Q: What does r2SCAN meta-GGA give for an O atom (bonded to 1 Ga and 2 Zn; to 2 Ga and 2 Zn without the defect; 1.70 Å from the defect) at an O vacancy holding one H (charge +1; as H on metal; the missing O was bonded to 1 Ga and 2 Zn; nearest metals Ga at 1.9 Å, Zn at 2.1 Å, Zn at 2.2 Å, Zn at 3.0 Å and Ga at 3.0 Å) in amorphous InGaZnO4 of low density (5.24 g/cm³) (remark: not checked against measurements; a learned potential made the glass; includes a lasting rearrangement of the glass; without the cell's charged background, about 0.2 eV higher per unit of positive charge; with the core hole its sign may differ)?
A: The initial-state O 1s core-level binding energy shift relative to the O average in the defect-free film is -0.19 eV and the initial-state O 1s core-level shift (CLS) from the same atom's binding energy in the pristine structure is 0.18 eV.

Q: What does r2SCAN meta-GGA give for an O atom (bonded to 3 In and 1 Ga; 3.63 Å from the defect) at an O vacancy (charge 0; the missing O was bonded to 2 In and 1 Ga; nearest metals Ga at 1.6 Å, In at 2.0 Å, In at 2.6 Å, In at 2.9 Å and In at 3.7 Å) in a-In-Ga-O (cation ratio In:Ga = 3:1) (remark: not checked against measurements; a learned potential made the glass; with the core hole its sign may differ)?
A: The initial-state O 1s core-level binding energy shift relative to the O average in the defect-free film is 0.46 eV and the initial-state O 1s core-level shift (CLS) from the same atom's binding energy in the pristine structure is -0.12 eV.

Q: What does r2SCAN meta-GGA give for an O atom (bonded to 3 In and 1 Ga; 2.48 Å from the defect) at interstitial H (charge -1; as a hydroxyl; nearest metals In at 2.5 Å, Ga at 2.5 Å, In at 2.6 Å, In at 2.6 Å and In at 2.9 Å) in a-In-Ga-O (cation ratio In:Ga = 2:1) (remark: not checked against measurements; a learned potential made the glass; it may ionize in a larger cell; metals trap two of the electrons, and in HSE06 such forms are almost never as stable as charge +1; includes a lasting rearrangement of the glass; without the cell's charged background, about 0.2 eV higher per unit of positive charge; with the core hole its sign may differ)?
A: The initial-state O 1s core-level binding energy shift relative to the O average in the defect-free film is 0.06 eV and the initial-state O 1s core-level shift (CLS) from the same atom's binding energy in the pristine structure is -0.20 eV.

Q: What does r2SCAN meta-GGA give for interstitial H (charge -1; with two electrons trapped on metals) in amorphous In-Ga-Zn oxide (In:Ga:Zn = 2:1:3) (remark: not checked against measurements; a learned potential made the glass; without the cell's charged background, about 0.2 eV higher per unit of positive charge; with the core hole its sign may differ; most sites may ionize in a larger cell; most sites include a lasting rearrangement of the glass; most sites are probably less stable than at charge +1)?
A: The initial-state O 1s core-electron binding energy shift (ΔCEBE) from the same atoms in the defect-free host, averaged over non-hydroxyl O within 4 Å of the defect, mean of 8 sites sampled is -0.10 eV, the defect-induced change in the average initial-state 1s binding energy of the same non-hydroxyl oxygen atoms within 4 Å of the defect (minimum across 8 sites) is -0.21 eV and the initial-state O 1s binding energy shift (averaged over non-hydroxyl O within 4 Å of the defect, relative to the same atoms in the defect-free structure, maximum of 8 sites) is -0.02 eV.